Simulation summary

SrCaIrGaO₆ [Cm, monoclinic] (+1% uniaxial strain along [001]) was studied in PBEsol, where its net magnetic moment equals 0.17 μB per atom. uranium monoantimonide [Fm3̄m, cubic] was studied in AM05+SOC, where its net magnetic moment equals 1.02 μB per atom. Rb3CrTe4 [I-43m] (-1.5% biaxial strain in the (001) plane) was studied in LDA, where its net magnetic moment equals 0.13 μB per atom. MnCo₂Zn₃ [Cmmm, orthorhombic] was studied in PBEsol, where its net magnetic moment equals 0.88 μB per atom. Within LDA, beta-H₂CoO₂ is found to have a net magnetic moment of 0.60 μB per atom. SrCu₃O₄ [P4/mmm, tetragonal] was studied in MS1 (remark: doubtful), where its net magnetic moment equals 0.17 μB per atom. Cs₂NaVI₆ [P3̄m1, trigonal] (+3% shear strain between [1-100] and [0001]) was studied in r²SCAN, where its net magnetic moment equals 0.20 μB per atom. ZrVS₃Se [Pm, monoclinic] (+1.5% uniaxial strain along [010]) was studied in HISS (remark: doubtful: the cells may be in different spin or electronic states, so their differences needn't come from the stated change), where its net magnetic moment equals 0.17 μB per atom. Within HSE12, Co₂Ru₄Ni₆Cu₃ [C2/m, monoclinic] (-0.75% uniaxial strain along [010]) is found to have a net magnetic moment of 0.89 μB per atom. NdOAt [P4/nmm, tetragonal] was studied in LDA, where its net magnetic moment equals 1.00 μB per atom. SmSF [P4/nmm, tetragonal] (at 16 GPa) was studied in r2SCAN+SOC, where its net magnetic moment equals 1.66 μB per atom. W₃VSe₈ [P6̄m2, hexagonal] was studied in HSE06, where its net magnetic moment equals 0.08 μB per atom. SrFeCr₂O₈ [P3̄m1, trigonal] (+2% uniaxial strain along [11-20]) was studied in HSE06, where its net magnetic moment equals 0.33 μB per atom. FeRh₂S₄ [P1̄, triclinic] (+2% uniaxial strain along [001]) was studied in PBEsol, where its net magnetic moment equals 0.00 μB per atom. Within r²SCAN, Ti₃Ru [Fm3̄m, cubic] (at 10 GPa) is found to have a net magnetic moment of 0.68 μB per atom. Within r²SCAN, Mg₂In₃MnS₈ [R3̄m, rhombohedral] (at 0.5 GPa) is found to have a net magnetic moment of 0.29 μB per atom. La₃Cr₂N₆ [I4/mmm, tetragonal] (spins alternating (100) planes) was studied in PBEsol, where its net magnetic moment equals 0.00 μB per atom. Mn4GaPb3 [R3] (on the lattice of Mn4GaGe3) was studied in PBEsol, where its net magnetic moment equals 0.76 μB per atom. Within SCAN, Cs₃RuO₄ [I4/mmm, tetragonal] is found to have a net magnetic moment of 0.12 μB per atom. Within r2SCAN+rVV10, SiMnSe₄ [C2/m, monoclinic] is found to have a net magnetic moment of 0.49 μB per atom. VFeCoGa [F-43m] was studied in LDA (remark: doubtful: the smearing may have much effect on the result), where its net magnetic moment equals 0.14 μB per atom. Within r²SCAN, BaLuMn2O6 [P4/mmm] is found to have a net magnetic moment of 0.70 μB per atom. Ba₄NiAsO₈ [Cmmm, orthorhombic] was studied in HSE06, where its net magnetic moment equals 0.07 μB per atom. Ba₄MnCuSi₆ [Fmm2, orthorhombic] was studied in PBEsol (remark: not the ground state), where its net magnetic moment equals 0.31 μB per atom. Within PBEsol, Cr₆FeNi₅ [Immm, orthorhombic] is found to have a net magnetic moment of 1.29 μB per atom. Within HSE06, Mo₂IrO₆ [P3̄m1, trigonal] (remark: not the ground state) is found to have a net magnetic moment of 0.43 μB per atom. EuMg2 [P6/mmm] was studied in PBEsol+SOC, where its net magnetic moment equals 2.39 μB per atom. Within LDA (VWN), NbNi₇ [Fm3̄m, cubic] is found to have a net magnetic moment of 0.00 μB per atom. Within r²SCAN, NbMn8Fe3 [P3m1] (remark: doubtful: it relaxed to a cell whose proportions differ from the given one's by over 8%) is found to have a net magnetic moment of 1.66 μB per atom. MoInO₄ [Cmmm, orthorhombic] was studied in LDA, where its net magnetic moment equals 0.16 μB per atom. NiCo₂HfO₆ [R3, rhombohedral] (+0.8% biaxial strain in the (0001) plane) was studied in HSE06, where its net magnetic moment equals 0.20 μB per atom. Ba₂VInAl₂S₈ [P4̄2m, tetragonal] (on the lattice of Sr2VInAl2S8) was studied in r²SCAN, where its net magnetic moment equals 0.14 μB per atom.